{"formula": "AlAgGeTe4", "sg": "I-4", "xc": "r2SCAN+rVV10", "energy separation between the two highest valence bands [eV]": 0.00}
{"formula": "CsAtCl2", "sg": "R-3m", "xc": "r2SCAN+rVV10", "energy separation between the two highest valence bands [eV]": 0.34}